Relaxed structures from a DFT study of W on Hf's site next to a vacancy of Zr in HfZrO4 (Pc); polar orthorhombic phase, Hf and Zr in alternate (001) planes

They can include metastable forms, forms that only their symmetry keeps from distorting, and reference structures, such as a clean host or a free molecule. Many lattices were held, and may come from another functional. Learned potentials proposed many of the starting structures, and made any amorphous part.

A supercell with the defect (23 Hf, 96 O, 1 W and 23 Zr atoms, charge -1, net moment 1 μB), relaxed in HSE06:
143
Lattice="-5.2731 -10.1022 5.0861 -5.25 5.0511 -10.1482 5.2808 -5.0511 -10.1641" pbc="T T T"
Zr -0.09 -1.179 -17.765
O -1.348 -4.828 -16.476
O -1.396 0.157 -16.539
O -0.695 -2.183 -15.951
O -3.4 -7.993 -15.491
W -4.943 -8.922 -15.205
Hf -2.38 -6.212 -15.201
Hf 0.198 -3.86 -15.228
Hf -2.431 -1.18 -15.235
O -3.825 -5.26 -13.959
O -1.195 -4.876 -13.97
O -3.809 -0.208 -13.952
O -1.179 0.167 -13.996
O -4.656 -8.037 -13.38
O -1.927 -7.191 -13.355
O -4.553 -2.891 -13.44
O 0.71 -2.872 -13.429
O -1.914 -2.196 -13.439
Zr -2.749 -8.911 -12.671
Zr -5.434 -6.249 -12.653
Zr -0.126 -6.242 -12.682
Zr -2.78 -3.875 -12.681
Zr 2.49 -3.865 -12.708
Zr -0.147 -1.182 -12.7
Zr -2.793 1.194 -12.676
O -4.02 -10.277 -11.392
O -1.4 -9.91 -11.4
O -4.036 -5.244 -11.407
O 1.236 -5.224 -11.405
O -1.397 -4.855 -11.403
O 3.853 -4.875 -11.443
O -4.044 -0.18 -11.386
O -1.414 0.154 -11.426
O -3.346 -7.884 -10.885
O -6.013 -7.289 -10.913
O -0.697 -7.232 -10.862
O -3.342 -2.842 -10.9
O 1.947 -2.847 -10.877
O -5.995 -2.207 -10.863
O -0.693 -2.202 -10.876
O -3.361 2.238 -10.885
Hf 0.202 -8.905 -10.162
Hf 2.853 -6.223 -10.175
Hf -2.429 -11.28 -10.137
Hf -5.067 -8.903 -10.135
Hf -2.424 -6.22 -10.141
Hf -5.08 -3.896 -10.146
Hf 0.215 -3.867 -10.139
Hf -2.438 -1.185 -10.15
Hf -5.059 1.196 -10.147
O -6.324 -5.019 -9.001
O 4.238 -4.838 -9.001
O -3.812 -10.278 -8.881
O -1.164 -9.914 -8.903
O -3.738 -5.187 -8.891
O 1.535 -5.188 -8.874
O -1.124 -4.891 -8.882
O -3.786 -0.172 -8.866
O -6.442 0.137 -8.861
O -1.171 0.176 -8.895
O -4.529 -7.916 -8.357
O 0.747 -7.901 -8.358
O 3.375 -7.211 -8.361
O -1.921 -2.19 -8.368
O -1.941 -12.248 -8.306
O -7.2 -7.259 -8.337
O -1.899 -7.243 -8.35
O -4.586 -2.88 -8.344
O 0.708 -2.859 -8.341
O -7.213 -1.862 -8.282
O -4.552 2.168 -8.335
Zr -0.076 -11.298 -7.699
Zr -2.769 -8.924 -7.604
Zr 2.522 -8.914 -7.62
Zr -5.438 -6.191 -7.597
Zr -0.118 -6.243 -7.597
Zr -2.748 -3.873 -7.596
Zr 2.486 -3.808 -7.557
Zr -0.148 -1.173 -7.593
Zr -2.744 1.205 -7.603
Zr -5.329 -1.199 -7.546
O 1.272 -10.366 -6.338
O -4.045 -10.292 -6.342
O -1.382 -10.029 -6.329
O -3.973 -5.264 -6.344
O 1.228 -5.238 -6.313
O -6.543 -4.929 -6.269
O -1.385 -4.882 -6.326
O -4.013 -0.155 -6.307
O -1.41 0.156 -6.345
O -9.475 -5.192 -6.132
O -3.324 -7.942 -5.79
O 1.921 -7.933 -5.81
O -6.004 -7.314 -5.816
O -0.714 -7.298 -5.818
O -3.382 -2.833 -5.83
O 1.901 -2.847 -5.778
O -0.739 -2.216 -5.809
O -3.358 2.212 -5.794
O -0.627 -12.534 -5.733
O -5.987 -2.178 -5.742
Hf -2.485 -11.274 -5.058
Hf 0.198 -8.969 -5.082
Hf -5.088 -8.933 -5.084
Hf -7.662 -6.17 -5.11
Hf -2.441 -6.24 -5.076
Hf -5.104 -3.924 -5.108
Hf -2.455 -1.167 -5.075
Hf 0.185 -3.869 -5.045
O -3.823 -10.296 -3.837
O -1.192 -9.942 -3.829
O -9.058 -5.229 -3.77
O -3.828 -5.232 -3.828
O -6.457 -4.856 -3.768
O -1.2 -4.893 -3.815
O -3.857 -0.19 -3.803
O -1.272 0.231 -3.819
O -1.953 -12.265 -3.285
O -4.56 -7.923 -3.303
O -7.192 -7.223 -3.302
O -1.921 -7.233 -3.274
O -4.567 -2.875 -3.261
O -1.92 -2.17 -3.295
O 0.659 -2.94 -3.219
Zr -2.787 -8.928 -2.553
Zr -2.793 -3.855 -2.554
Zr -0.156 -1.143 -2.564
Zr -5.431 -6.261 -2.52
Zr -0.151 -6.25 -2.526
O -4.026 -10.26 -1.297
O -1.416 -9.921 -1.296
O -4.056 -5.219 -1.269
O -1.43 -4.872 -1.264
O -3.362 -7.887 -0.78
O -6.027 -7.273 -0.76
O -3.357 -2.833 -0.741
O -0.745 -2.224 -0.721
Hf -2.492 -6.224 -0.062
Hf -2.48 -11.214 0.09
Hf -5.034 -8.938 0.074
O -4.037 -10.471 1.201
O -3.824 -5.162 1.232
O -4.611 -7.809 1.668
